Calculated properties

Compound & Symmetry & System & Functional & Result & experimental value \\
\hline
rock-salt PbSe & - & - & DFT-r2SCAN & calculated E$_{gap}$ 0.66 eV & band gap = 0.27 eV (cubic, 300 K) \\
cubic Al$_{3}$Ga$_{4}$Sr$_{4}$Ge$_{16}$ & P$\bar{4}$3n & - & DFT-r2SCAN & calculated E$_{gap}$ 0.00 eV & - \\
GaAl3O6 & P-1 & - & DFT-r2SCAN & ΔH$_{f}$ -2.99 eV/atom & - \\
orthorhombic TaTiO$_{4}$ & Cmmm & - & r²SCAN+rVV10 & calculated density 7.27 g/cm^3; cohesive energy per atom 7.28 eV/atom; DOS(E$_{F}$) 0.372 per eV per atom & - \\
hexagonal ordered W$_{0.75}$Mo$_{0.25}$Se$_{2}$ & P$\bar{6}$m2 & - & DFT-r2SCAN & ion-clamped dielectric constant (r²SCAN) 12.37 & - \\
CuMg2AlS4 & Pmn21 & (120) surface & DFT-r2SCAN & surface energy per unit area 0.58 J/m^2 & - \\
orthorhombic Ga$_{2}$ZnIr$_{2}$RuGe$_{2}$ & Pnn2 & (0 1 0) surface & DFT-PBEsol & surface energy per unit area 1.93 J/m^2 & - \\
orthorhombic BeMg$_{3}$S$_{4}$ & Pmn2$_{1}$ & - & DFT-r2SCAN & ion-clamped dielectric constant (r²SCAN) 4.04 & - \\